DFT results

- formation of [Fe(NH₂OH)(H₂O)₅]³⁺ from [Fe(H₂O)₆]³⁺ and NH₂OH in water with loss of H₂O, ligand, in any protonation state: hydroxylamine: r2SCAN-D4/SMD//B3LYP-D4 with no outer waters (remark: the same calculation in ωB97M-V/SMD missed its lab check; the method's mean absolute error on like measurements is 8.8 log units) common logarithm of the equilibrium binding constant at 25 °C 10.1
- ligand exchange reaction [Cr(H₂O)₆]³⁺ + C₂H₂N₃⁻ → [Cr(C₂H₃N₃)(OH)(H₂O)₄]²⁺ + H₂O in water, ligand, in any protonation state: 1,2,4-triazole: PBE0-D3(BJ)/SMD//B3LYP-D4 with 12 explicit outer waters (remark: the same calculation in ωB97M-V/SMD missed its lab check; the method's mean absolute error on like measurements is 2.2 log units) common logarithm of the equilibrium binding constant at 25 °C 8.1
- aqueous reaction of [Cu(H₂O)₄]⁺ with C₄H₁₃N₃ to form [Cu(C₄H₁₃N₃)(H₂O)]⁺ and 3 H₂O, ligand, in any protonation state: diethylenetriamine: DLPNO-CCSD(T)/CBS//B3LYP-D4 plus ωB97M-V/SMD solvation with no outer waters (remark: the same calculation in ωB97M-V/SMD missed its lab check; the method's mean absolute error on like measurements is 9.5 log units) common logarithm of the equilibrium binding constant at 25 °C 18.8
- formation of [Ga(C₂H₃N₃)(H₂O)₅]³⁺ from [Ga(H₂O)₆]³⁺ and C₂H₃N₃ in water with loss of H₂O, ligand, in any protonation state: 1,2,4-triazole: DLPNO-CCSD(T)/CBS//B3LYP-D4 plus ωB97M-V/SMD solvation with no outer waters (remark: the same calculation in ωB97M-V/SMD missed its lab check; the method's mean absolute error on like measurements is 9.5 log units) common logarithm of the equilibrium binding constant at 25 °C 2.8